First-principles data

- TaMoS4 in P-6m2, W substituting for Mo, under +1% of biaxial strain in the (0001) plane, 1 in 4: PBE+D3(BJ) substitution energy E$_{sub}$ 0.1 eV
- Sn5Ge3Si2 in Cm, Sb substituting for Sn (next to 4 Sn), 1 in 15: SCAN (remark: doubtful: it includes the strain energy of another functional's geometry) substitution energy E$_{sub}$ 0.4 eV
- CdI2-type hafnium disulphide, Cl atom occupying a S lattice site (ClS), sublattice concentration 1/18: r²SCAN+rVV10 substitution energy E$_{sub}$ 0.0 eV
- TiPtSe$_4$ in P-3m1, Ta atom occupying a Ti lattice site (TaTi), sublattice concentration 1/4: PET-MAD-S 1.6 (machine-learned potential) (remark: doubtful: it includes the strain energy of another functional's geometry) substitution energy E$_{sub}$ 1.2 eV
- Be$_3$ZnO$_4$ in Amm2, N atom occupying an O lattice site (NO) (next to 4 Be), sublattice concentration 1/16: DFT-PBEsol (remark: doubtful: it includes the strain energy of another functional's geometry) substitution energy E$_{sub}$ 5.3 eV
- NbCoSn in I-4m2, Pt substituting for Co, under -1.5% of biaxial strain in the (001) plane, 1 in 8: DFT-PBE (remark: doubtful: it includes the strain energy of another functional's geometry) substitution energy E$_{sub}$ 0.3 eV
- gamma-magnesium silver antimonide, Si atom occupying a Sb lattice site (SiSb), sublattice concentration 1/8: DFT-r2SCAN (remark: doubtful) substitution energy E$_{sub}$ 0.8 eV
- Ba$_2$SnTiO$_6$ in Fm-3m, Nb atom occupying a Ti lattice site (NbTi), sublattice concentration 1/4: DFT-PBE (remark: doubtful) substitution energy E$_{sub}$ 1.8 eV
- W2S3Se in P3m1, Te substituting for S (site 3 of 3), 1 in 12: PET-OMat-S+D3(BJ) (machine-learned potential) substitution energy E$_{sub}$ 1.4 eV
- MgCdSn$_2$P$_4$ in I-4, In atom occupying a Cd lattice site (InCd), sublattice concentration 1/4: DFT (LDA) (remark: doubtful: it includes the strain energy of another functional's geometry) substitution energy E$_{sub}$ 0.6 eV
- SiGe in P1, Al atom occupying a Si lattice site (AlSi) (site 6 of 6), sublattice concentration 1/24: DFT-r2SCAN (remark: doubtful) substitution energy E$_{sub}$ 0.4 eV
- MgCd2Zn2S5 in R3m, Te substituting for S (site 2 of 5), 1 in 20: DFT-PBE substitution energy E$_{sub}$ 1.6 eV